Simulation summary

| formula | space group | theory | net magnetic moment μ [μ_B/atom] |
|---|---|---|---|
| Ti2AuN MAX phase | - | r²SCAN | 0.00 |
| LaAuAs | P6_3/mmc | r²SCAN | 0.00 |